[GGA-PBEsol] MoWO₅ [I4mm]: total DOS at the Fermi energy = 0.402 states/eV per atom
[SevenNet-l3i5 (machine-learned potential)] Zn₂SSe [P-4m2]: mean atomic volume = 22 A^3/atom
[GFN1-xTB (tight binding)] Ga5PAs4 [R3m]: K_0 = 59 GPa
[WC] Nb₃SnSe₂S₆, sheet, +6% biaxial strain in its plane: computed bandgap energy = 0.0 eV